Calculated properties

With optB86b-vdW, we obtain for SnSSe/ZrS2 heterobilayer (top/bottom) in AbC/AcB stacking, upper layer S-Sn-Se bottom to top (stacking sequence read from the bottom up, capital letters denote anions, lattice-matched by strain) (remark: not checked against measurements) an electrostatic potential difference (vacuum above minus vacuum below) of 353.6 mV, a frequency of the shearing vibration between rigid layers of 18.3 cm-1 and a rigid-layer breathing mode frequency of 35.4 cm-1. Calculations on the SnSSe-on-PtSe2 bilayer, AbC AbC stacked, with the SnSSe layer ordered Se-Sn-S upward (stacking sequence read from the bottom up, capital letters denote anions, lattice-matched by strain) with HSE06-D3(BJ) on r2SCAN+rVV10 geometries (remark: not checked against measurements) yield an electrostatic potential difference (vacuum above minus vacuum below) of -181.9 mV. With rev-vdW-DF2, we obtain for SnSSe/SnS2 heterobilayer (top/bottom) in AbC/BaC stacking, upper layer S-Sn-Se bottom to top (stacking sequence read from the bottom up, capital letters denote anions, lattice-matched by strain) (remark: not checked against measurements) an electrostatic potential difference (vacuum above minus vacuum below) of 301.2 mV, a frequency of the shearing vibration between rigid layers of 20.4 cm-1 and a rigid-layer breathing mode frequency of 31.2 cm-1. With rev-vdW-DF2, we obtain for a parallel bilayer of CdCl2 on HfSe2 in AbC CaB stacking (stacking sequence read from the bottom up, capital letters denote anions, lattice-matched by strain) (remark: not checked against measurements) an electrostatic potential difference (vacuum above minus vacuum below) of 72.0 mV. Calculations on a bilayer of boron phosphide on WSSe (Se-W-S from the bottom) midway between AbA Ba and AbA Cb stacking (stacking sequence read from the bottom up, capital letters denote anions, lattice-matched by strain) with rev-vdW-DF2 (remark: not checked against measurements) yield an electrostatic potential difference (vacuum above minus vacuum below) of -572.1 mV.